DFT results

compound & case & theory & remark & lowest removal energy found among the sites, with any ligands supplied by the surface [eV] \\
\hline
S adsorbed on clean Cu(110), coverage 11.2 nm⁻² & removal of one surface atom as Cu(g), 0.72 nm² surface cell & rev-vdW-DF2//r2SCAN+rVV10 & not checked against measurements; a rebuilt layer, which a real surface needn't reach; an upper bound & 3.83 \\